According to HSE, Nb2O7Sn2 [Cmc2_1, No. 36] has an E_form of -2.13 eV atom⁻¹.
According to r²SCAN, YNiAl5 [P4/mmm] has an average volume per atom of 17.2 A^3/atom.
At the r²SCAN level, the (1 0 3) CoCuZr4 surface [I422, No. 97] shows a surface energy of 1.90 J m⁻².
According to HSE, Al11O24SbSe2Sr8 [P-4, No. 81] has a calculated band gap of 2.90 eV.
According to r²SCAN+rVV10, Cu2CdGeTeSe3 [Cm] has a net spin moment of 0.00 Bohr magnetons per atom.
According to a search for surface states (r²SCAN+rVV10), Ag2GeS4Sr [I222, No. 23] has a calculated band gap of the surface at the semilocal level of 0.79 eV.
At the r²SCAN level, Ba3MgIr2O9 [P63/mmc] shows a D_calc of 7.86 g/cm^3, a decomposition energy ΔE_d (compound minus competing phases) of 6 meV/atom, a cohesive energy E_c of 5.32 eV atom⁻¹ and a density of states at the Fermi level of 0.18 per eV per atom.
According to r²SCAN, DyNiSi2 [Cmcm, No. 63] has an elastic shear modulus of 73 GPa and a Young's modulus E of 186 GPa.
According to r²SCAN, the (1 5 0) BNiV surface [Cmcm, No. 63] (no spin) has a surface energy of 3.15 J m⁻².
According to r²SCAN+rVV10, the (4 0 -1) Co2PdSe12Ta4 surface [C2/m, No. 12] (no spin) has a surface energy of 0.28 J m⁻².
At the r²SCAN level, LaSm3 [P6_3/mmc, No. 194] shows a B_0 of 31 GPa.
At the r²SCAN+rVV10 level, Ag2BeSiS4 [Pc] shows an E_form of -0.65 eV atom⁻¹.
According to G₀W₀@r²SCAN, Bi2O5Ti [Cmc2_1, No. 36] has a one-shot GW band gap of 4.28 eV.
At the HISS level, wurtzite-derived zinc silicon nitride shows a HISS-predicted energy gap of 5.79 eV and a calculated difference between the lowest direct and fundamental band gaps (E_dir − E_g) in HISS of 0.30 eV.
According to DD-r²SCANH with spin-orbit coupling, Sr2Sn3O8 [P63mc] has an offset of the lowest direct gap above the band gap computed with DD-r²SCANH of 0.12 eV.
According to RPBE against the same mixture relaxed again, CoGa2Zr6 [P-62m, No. 189] (compare: mixture) has a RPBE energy relative to the mixture of competing phases of -30 meV/atom.
At the GGA-PBEsol level, Sb3Ti5 [Pnma, No. 62] shows a B_0 of 121 GPa.
At the HSEsol level, Ga2PbSe2Te2 [Pccn, No. 56] (no spin) shows an average volume per atom of 28.7 A^3/atom.
At the r²SCAN+D4 level, the (2 0 1) stibnite-type BiSbSe3 surface shows a surface energy of 0.26 J m⁻².
At the r²SCAN level, NiSi64 [R-3m] shows a net spin moment of 0.00 Bohr magnetons per atom.
At the r²SCAN level, the (0 0 1) Cu4RbSe3 surface [P4/mmm, No. 123] shows a surface energy of 0.33 J m⁻².
At the r²SCAN level, V_N (q = 0) in HfN6Sc5 [C2/m, No. 12] shows a vacancy-induced change in total magnetic moment of 0.00 μB.
At the HSE level, Ba2MnRuO6 [C2/m] shows an E_form of -2.09 eV atom⁻¹.
At the PET-MAD, on structures that it relaxed and DFT didn't level, the (1 1 2) CuGeHf surface [I4/mmm, No. 139] (remark: on (112), next to Cu, Ge and Hf) shows a H2 dissociation final-state energy E_FS (adjacent fragments, ML potential energies and geometries) of -0.37 eV.
At the r²SCAN level, ClLi4N [R-3m, No. 166] shows a D_calc of 1.71 g/cm^3, a decomposition energy ΔE_d (compound minus competing phases) of -7 meV/atom and a cohesive energy E_c of 3.07 eV atom⁻¹.
According to r²SCAN, BiLa4Pt2 [I-42d, No. 122] has a B_0 of 32 GPa.
According to r²SCAN, antiperovskite InLu3N [Pm-3m, No. 221] has an E_form of -1.14 eV atom⁻¹.
At the r²SCAN+rVV10 level, GaNiSr2 [R3m, No. 160] shows a D_calc of 4.02 g/cm^3, a decomposition energy ΔE_d (compound minus competing phases) of 28 meV/atom, a cohesive energy E_c of 3.23 eV atom⁻¹ and a density of states at the Fermi level of 0.88 per eV per atom.
According to HSE, Ga7WSi8O28 [P1] has a calculated band gap of 1.85 eV.
At the r²SCAN+U level, BaNiO6SrW [F-43m, No. 216] shows a D_calc of 7.32 g/cm^3 and a decomposition energy ΔE_d (compound minus competing phases) of 11 meV/atom.
According to HSE, scheelite-type gadolinium vanadate (wavelength: 589) has a HSE06 refractive index at 589 nm of 2.19 and a HSE06 birefringence at 589 nm of 0.108.
According to r²SCAN, the (0 2 1) MoO4Tm surface [C2/c, No. 15] has a surface energy of 1.10 J m⁻².